DFT results

NCCN/Ru(0001) adsorption system | rev-vdW-DF2 | shortest bond from adsorbate C to surface Ru 2.19 Å | shortest bond from adsorbate N to surface Ru 2.04 Å | longest N-C bond length within the adsorbate 1.38 Å | C-C bond length within the adsorbate 1.41 Å